adsorbed HCl on Ru(0001) with preadsorbed O at 9.8 atoms/nm², 1.02 nm² cell by rev-vdW-DF2 → Bader charge on the adsorbate (net) 0.12 e, ΔΦ_ads -0.48 eV, wavenumber of the stiffest harmonic adsorbate mode 2488 cm^-1